Calculated properties

When the 193Ir Mössbauer spectrum of monoclinic IrPb2SrO6 in P21/c is calculated with DFT-r2SCAN, the Ir isomer shift relative to Ir metal is 0.58 mm/s.

When the 193Ir Mössbauer spectrum of tetragonal PdIrSc2 in P4/mmm is calculated with DFT-r2SCAN, the Ir isomer shift relative to Ir metal is 1.64 mm/s.

We ran DFT-r2SCAN on the 193Ir Mössbauer spectrum of hexagonal Al3Ir2NiY3 in P-62m and found that its Ir isomer shift relative to Ir metal is 2.01 mm/s.

We ran DFT-r2SCAN on the 193Ir Mössbauer spectrum of Sc2NiIrAl4 in Amm2 and found that its Ir isomer shift relative to Ir metal is 1.28 mm/s.

When the 193Ir Mössbauer spectrum of orthorhombic AlIrY in Pbcm is calculated with DFT-r2SCAN, the Ir isomer shift relative to Ir metal is 1.39 mm/s.

We ran DFT-r2SCAN on the 193Ir Mössbauer spectrum of monoclinic IrSr2NaO6 in P21/c and found that its Ir isomer shift relative to Ir metal is 1.77 mm/s.

We ran DFT-r2SCAN on the 193Ir Mössbauer spectrum of cubic AuIrY2 in Fm-3m and found that its Ir isomer shift relative to Ir metal is 1.74 mm/s and its Ir quadrupole splitting is 0.00 mm/s.

We ran DFT-r2SCAN on the 193Ir Mössbauer spectrum of tetragonal AgCuIr in P4/nmm and found that its Ir isomer shift relative to Ir metal is 0.09 mm/s.

We ran DFT-r2SCAN on the 193Ir Mössbauer spectrum of monoclinic IrZnSrO5 in C2/c and found that its Ir isomer shift relative to Ir metal is 0.73 mm/s.

When the 193Ir Mössbauer spectrum of orthorhombic IrSc3O7 in C2221 is calculated with DFT-r2SCAN, the Ir isomer shift relative to Ir metal is 0.32 mm/s.

We ran DFT-r2SCAN on the 193Ir Mössbauer spectrum of cubic IrMg2Ca6 in Fm-3m and found that its Ir isomer shift relative to Ir metal is 3.55 mm/s and its Ir quadrupole splitting is 0.00 mm/s.

When the 193Ir Mössbauer spectrum of cubic IrWNbTi in F-43m is calculated with DFT-r2SCAN, the Ir isomer shift relative to Ir metal is 1.40 mm/s and the Ir quadrupole splitting is 0.00 mm/s.

We ran DFT-r2SCAN on the 193Ir Mössbauer spectrum of orthorhombic IrRh5Mg6 in Immm and found that its Ir isomer shift relative to Ir metal is -0.17 mm/s.

When the 193Ir Mössbauer spectrum of tetragonal Ir2ZrScLa in I-4m2 is calculated with DFT-r2SCAN, the Ir isomer shift relative to Ir metal is 2.57 mm/s.

We ran DFT-r2SCAN on the 193Ir Mössbauer spectrum of tetragonal Ir4HfMg3 in P4/mmm and found that its Ir isomer shift relative to Ir metal is 0.14 mm/s.

We ran r2SCAN+rVV10 on the 193Ir Mössbauer spectrum of monoclinic IrCdCl6 in C2 and found that its Ir isomer shift relative to Ir metal is -1.11 mm/s.

When the 193Ir Mössbauer spectrum of tetragonal IrRhLaGe2 in P4/nmm is calculated with DFT-r2SCAN, the Ir isomer shift relative to Ir metal is 0.72 mm/s.

We ran DFT-r2SCAN on the 193Ir Mössbauer spectrum of monoclinic IrNi3Co6 in P21/m and found that its Ir isomer shift relative to Ir metal is 1.03 mm/s.

We ran DFT-r2SCAN on the 193Ir Mössbauer spectrum of rhombohedral Ga4IrRh2Ba in R-3m and found that its Ir isomer shift relative to Ir metal is -1.16 mm/s.

When the 193Ir Mössbauer spectrum of cubic SnIrPa in F-43m is calculated with DFT-r2SCAN, the Ir isomer shift relative to Ir metal is 1.19 mm/s and the Ir quadrupole splitting is 0.00 mm/s.

We ran DFT-r2SCAN on the 193Ir Mössbauer spectrum of ScCoIrSi2 in I-4m2 and found that its Ir isomer shift relative to Ir metal is 0.61 mm/s.

We ran DFT-r2SCAN on the 193Ir Mössbauer spectrum of orthorhombic Al9Ir4Sc11 in Cmmm and found that its Ir isomer shift relative to Ir metal is 1.73 mm/s.

We ran DFT-r2SCAN on the 193Ir Mössbauer spectrum of YSc3Ir4 in P4/mmm and found that its Ir isomer shift relative to Ir metal is 1.16 mm/s.

We ran DFT-r2SCAN on the 193Ir Mössbauer spectrum of tetragonal Ir4NiCr3 in I4/mmm and found that its Ir isomer shift relative to Ir metal is 1.06 mm/s.

When the 193Ir Mössbauer spectrum of monoclinic IrFeSr2O6 in P21/c is calculated with DFT-r2SCAN, the Ir isomer shift relative to Ir metal is -0.06 mm/s.

When the 193Ir Mössbauer spectrum of AuIrF6 in P-1 is calculated with r2SCAN+rVV10, the Ir isomer shift relative to Ir metal is -1.51 mm/s.

When the 193Ir Mössbauer spectrum of orthorhombic Cu2IrBa6 in Pnnm is calculated with DFT-r2SCAN, the Ir isomer shift relative to Ir metal is 3.19 mm/s.

We ran r2SCAN+rVV10 on the 193Ir Mössbauer spectrum of rhombohedral IrPt3S8 in R-3m and found that its Ir isomer shift relative to Ir metal is -0.21 mm/s.

We ran DFT-r2SCAN on the 193Ir Mössbauer spectrum of tetragonal IrCo3Y2P4 in P-4m2 and found that its Ir isomer shift relative to Ir metal is -0.31 mm/s.

When the 193Ir Mössbauer spectrum of Ca2BiIrO8 in Cmmm is calculated with DFT-r2SCAN, the Ir isomer shift relative to Ir metal is 1.83 mm/s.

When the 193Ir Mössbauer spectrum of C15 Ir2Sc in Fd-3m is calculated with DFT-r2SCAN, the Ir isomer shift relative to Ir metal is 1.13 mm/s.

We ran DFT-r2SCAN on the 193Ir Mössbauer spectrum of cubic AlCuIrNb in F-43m and found that its Ir isomer shift relative to Ir metal is 1.33 mm/s and its Ir quadrupole splitting is 0.00 mm/s.